DFT results

At the r2SCAN level, the (100) facet of yttrium iridium silicide YIrSi3 in I4mm, tetragonal (4.2 Å thick) shows a density of states within about 0.2 eV of the Fermi level of 0.566 states/eV per atom. At the HSEsol level, Pt_{Ir} (site 2 of 3) in lanthanum iridium nickel germanide La2Ir4NiGe3 in P-4m2, tetragonal (site fraction 1/12) shows a density of states within about 0.4 eV of the Fermi level of 0.451 states/eV per atom.